BaPbI (space group R-3m) was studied in r2SCAN+D3(BJ), where its C44 equals 9.04 GPa and its ν (Hill average) equals 0.297. HfZn (space group P4/nmm) was studied in SevenNet-l3i5 (machine-learned potential) (remark: doubtful: it relaxed to a cell whose proportions differ from the given one's by over 8%), where its C44 equals 50.82 GPa, its ν (Hill average) equals 0.382, its polycrystalline longitudinal elastic wave velocity vl equals 3.564 km/s, its speed of sound (shear waves, polycrystal) equals 1.556 km/s and its Debye temperature derived from elastic moduli equals 197.8 K. Sc2Rh4ZnPb (space group R-3m) was studied in PET-OMat-S (machine-learned potential), where its C44 equals 54.17 GPa, its ν (Hill average) equals 0.316, its polycrystalline longitudinal elastic wave velocity vl equals 4.773 km/s, its speed of sound (shear waves, polycrystal) equals 2.474 km/s and its Debye temperature derived from elastic moduli equals 324.8 K. ordered CdS0.25Te0.75 (space group R3m) was studied in Stillinger-Weber (force field), where its C44 equals 21.18 GPa, its ν (Hill average) equals 0.287, its polycrystalline longitudinal elastic wave velocity vl equals 3.688 km/s, its speed of sound (shear waves, polycrystal) equals 2.014 km/s and its Debye temperature derived from elastic moduli equals 211.7 K. Within PET-OMat-S (machine-learned potential), ZrV3C2N2 (space group P-6m2) is found to have a C44 of 131.3 GPa, a ν (Hill average) of 0.270, a polycrystalline longitudinal elastic wave velocity vl of 8.722 km/s, a speed of sound (shear waves, polycrystal) of 4.899 km/s and a Debye temperature derived from elastic moduli of 755.7 K. AgCuAlInTe4 (space group I-4) was studied in MACE-MPA-0 (machine-learned potential), where its C44 equals 21.30 GPa, its ν (Hill average) equals 0.337, its polycrystalline longitudinal elastic wave velocity vl equals 3.391 km/s, its speed of sound (shear waves, polycrystal) equals 1.683 km/s and its Debye temperature derived from elastic moduli equals 178.2 K. Within PET-OMat-S (machine-learned potential), YTi2BiO6 (space group I4mm) is found to have a C44 of 2.50 GPa and a ν (Hill average) of 0.431. Within PET-OMat-S (machine-learned potential), Li2Ni3As (space group R-3m) is found to have a C44 of 50.68 GPa, a ν (Hill average) of 0.286, a polycrystalline longitudinal elastic wave velocity vl of 5.554 km/s, a speed of sound (shear waves, polycrystal) of 3.039 km/s and a Debye temperature derived from elastic moduli of 430.8 K. In7P2As2Sb3 (space group R3m) was studied in MACE-MPA-0 (machine-learned potential), where its C44 equals 15.93 GPa, its ν (Hill average) equals 0.328, its calculated Vickers hardness (empirical relation) equals 2.779 GPa, its polycrystalline longitudinal elastic wave velocity vl equals 3.716 km/s, its speed of sound (shear waves, polycrystal) equals 1.879 km/s and its Debye temperature derived from elastic moduli equals 198.8 K. Within MACE-MPA-0 (machine-learned potential), V2Mn3CoSi2 (space group R3m) is found to have a C44 of 104.7 GPa, a ν (Hill average) of 0.302, a polycrystalline longitudinal elastic wave velocity vl of 7.462 km/s, a speed of sound (shear waves, polycrystal) of 3.975 km/s and a Debye temperature derived from elastic moduli of 589.8 K. Within MACE-MPA-0 (machine-learned potential), Sc4IrCoPd2 (space group R-3m) is found to have a C44 of 41.83 GPa, a ν (Hill average) of 0.340, a polycrystalline longitudinal elastic wave velocity vl of 4.786 km/s, a speed of sound (shear waves, polycrystal) of 2.357 km/s and a Debye temperature derived from elastic moduli of 306.4 K. Zr3VSb2As2 (space group P-6m2) was studied in SevenNet-0 (machine-learned potential), where its C44 equals 51.56 GPa, its ν (Hill average) equals 0.390, its polycrystalline longitudinal elastic wave velocity vl equals 4.145 km/s, its speed of sound (shear waves, polycrystal) equals 1.760 km/s and its Debye temperature derived from elastic moduli equals 213.2 K. NaCd2GaO4 (space group I-42m) was studied in MACE-MPA-0 (machine-learned potential), where its C44 equals 42.51 GPa, its ν (Hill average) equals 0.360, its polycrystalline longitudinal elastic wave velocity vl equals 4.597 km/s, its speed of sound (shear waves, polycrystal) equals 2.152 km/s and its Debye temperature derived from elastic moduli equals 290.7 K. PdNi6 (space group R-3m) was studied in EAM (force field), where its C44 equals 59.39 GPa, its ν (Hill average) equals 0.318, its polycrystalline longitudinal elastic wave velocity vl equals 5.290 km/s, its speed of sound (shear waves, polycrystal) equals 2.736 km/s and its Debye temperature derived from elastic moduli equals 402.8 K. Within MACE-MPA-0 (machine-learned potential), AgInSnTe4 (space group I-4) is found to have a C44 of 15.74 GPa, a ν (Hill average) of 0.287, a polycrystalline longitudinal elastic wave velocity vl of 2.565 km/s, a speed of sound (shear waves, polycrystal) of 1.403 km/s and a Debye temperature derived from elastic moduli of 141.1 K. Within DFT (PBEsol), TiCoBi (space group F-43m) is found to have a C44 of 48.40 GPa, a ν (Hill average) of 0.310, a polycrystalline longitudinal elastic wave velocity vl of 4.675 km/s, a speed of sound (shear waves, polycrystal) of 2.451 km/s and a Debye temperature derived from elastic moduli of 314.1 K. ordered Ge0.4Sn0.6S1.2Se0.8 (space group P3m1) was studied in PET-OMat-S+D3(BJ) (machine-learned potential), where its C44 equals 9.38 GPa and its ν (Hill average) equals 0.301. Ti5SnSi2 (space group I4/mcm) was studied in SevenNet-0 (machine-learned potential), where its C44 equals 44.28 GPa, its ν (Hill average) equals 0.321, its polycrystalline longitudinal elastic wave velocity vl equals 5.826 km/s, its speed of sound (shear waves, polycrystal) equals 2.993 km/s and its Debye temperature derived from elastic moduli equals 389.3 K. Within MACE-MPA-0 (machine-learned potential), Hf3ZrC2Te2 (space group P3m1) is found to have a C44 of 101.2 GPa, a ν (Hill average) of 0.271, a polycrystalline longitudinal elastic wave velocity vl of 5.102 km/s, a speed of sound (shear waves, polycrystal) of 2.860 km/s and a Debye temperature derived from elastic moduli of 364.6 K. Ac2SeH4 (space group R-3m) was studied in SevenNet-0 (machine-learned potential), where its C44 equals 21.00 GPa, its ν (Hill average) equals 0.365, its polycrystalline longitudinal elastic wave velocity vl equals 3.862 km/s, its speed of sound (shear waves, polycrystal) equals 1.780 km/s and its Debye temperature derived from elastic moduli equals 228.7 K. CeLu2In3 (space group P4/mmm) was studied in PET-OMat-S (machine-learned potential), where its C44 equals 44.22 GPa, its ν (Hill average) equals 0.317, its polycrystalline longitudinal elastic wave velocity vl equals 3.007 km/s, its speed of sound (shear waves, polycrystal) equals 1.558 km/s and its Debye temperature derived from elastic moduli equals 175.1 K. Within MACE-MPA-0 (machine-learned potential), Mg3La4Sn (space group R-3m) is found to have a C44 of 15.12 GPa, a ν (Hill average) of 0.305, a polycrystalline longitudinal elastic wave velocity vl of 3.548 km/s, a speed of sound (shear waves, polycrystal) of 1.881 km/s and a Debye temperature derived from elastic moduli of 199.7 K. Within DFT (PBEsol), ordered Cd0.75Zn0.25S0.5Te0.5 (space group P3m1) is found to have a C44 of 13.32 GPa, a ν (Hill average) of 0.356, a polycrystalline longitudinal elastic wave velocity vl of 3.701 km/s, a speed of sound (shear waves, polycrystal) of 1.750 km/s and a Debye temperature derived from elastic moduli of 194.0 K. Within SevenNet-l3i5 (machine-learned potential), Cd2In3MnS8 (space group R-3m) is found to have a C44 of 12.71 GPa, a ν (Hill average) of 0.384, a polycrystalline longitudinal elastic wave velocity vl of 4.280 km/s, a speed of sound (shear waves, polycrystal) of 1.857 km/s and a Debye temperature derived from elastic moduli of 219.6 K.